At the ωB97M-V//r2SCAN+rVV10 level, the reaction Y* + 3 F* + 2 Hacac(g) → Y vacancy + YF(acac)2(g) + 2 HF(g) at a top Y atom (originally bonded to 8 F) on YF3(010) surface (1.66 nm² supercell) (remark: r2SCAN+rVV10 missed its lab check on which materials etch) shows an overall ΔE per removed atom of 5.30 eV.
According to rev-vdW-DF2//r2SCAN+rVV10, the reaction Al* + 3 F* + Hacac(g) → AlF2(acac)(g) + HF(g) at the added Al atom (originally bonded to 5 F) on α-AlF3(01-12) with one added AlF3 unit (1.92 nm² cell) (remark: r2SCAN+rVV10 missed its lab check on which materials etch) has an overall ΔE per removed atom of 1.81 eV.
At the HSE06-D3(BJ)//r2SCAN+rVV10 level, the reaction Ni* + 2 Cl* + TMEDA(g) → NiCl2(TMEDA)(g) (TMEDA = tetramethylethylenediamine) at the added Ni atom (originally bonded to 4 Cl) on NiCl2(10-14) with one added NiCl2 unit (1.44 nm² cell) (remark: not checked against measurements) shows an overall ΔE per removed atom of -0.90 eV.
At the r2SCAN+rVV10 level, the reaction Zn* + 2 HCl(g) + 2 NMe3(g) → Zn vacancy holding 2 H + ZnCl2(NMe3)2(g) at a top Zn atom (originally bonded to 3 O) on clean wurtzite ZnO(10-10) surface (1.34 nm² supercell) (remark: not checked against measurements) shows an overall ΔE per removed atom of -3.35 eV.
According to RPBE//r2SCAN+rVV10, the etch reaction HfF4(s) + PMe3(g) → HfF4(PMe3)(g) of solid HfF4 in C2/c (remark: only r2SCAN+rVV10 has a lab check's verdict) has an overall ΔE per removed atom of -0.09 eV.
According to ωB97M-V//r2SCAN+rVV10, the reaction Zn* + 2 F* + 2 HCl(g) → ZnCl2(g) + 2 HF(g) at the added Zn atom (originally bonded to 5 F) on ZnF2(110) with one added ZnF2 unit (1.65 nm² supercell) (remark: r2SCAN+rVV10 missed its lab check on which materials etch) has an overall ΔE per removed atom of 1.05 eV.
At the rev-vdW-DF2//r2SCAN+rVV10 level, the etch reaction ZrF4(s) + HNMe2(g) → ZrF3(NMe2)(g) + HF(g) of solid ZrF4 in C2/c (remark: only r2SCAN+rVV10 has a lab check's verdict) shows an overall ΔE per removed atom of 2.97 eV.
At the rev-vdW-DF2//r2SCAN+rVV10 level, the etch reaction CoCl2(s) + C2H6(g) → CoCl(C2H5)(g) + HCl(g) of solid CoCl2 in R-3m (remark: only r2SCAN+rVV10 has a lab check's verdict; another spin state is close in energy) shows an overall ΔE per removed atom of 3.75 eV.